{"formula": "Ba₂Ca₄P₂SbAs", "sg": "I4mm", "xc": "r²SCAN", "lattice constant a [Å]": 7.261, "lattice constant c [Å]": 14.21, "density [g/cm³]": 3.074, "mean distance to the nearest neighbour [Å]": 2.893}